DFT results

r2SCAN meta-GGA run on PtTiSiGe (#31), +1% uniaxial strain along [100] finished: volume per atom = 16 Å³ per atom